Simulation summary

formula & symmetry & method & total magnetic moment per atom [μB per atom] \\
\hline
Al4W & Cm, #8 & PBE0 & 0.03 \\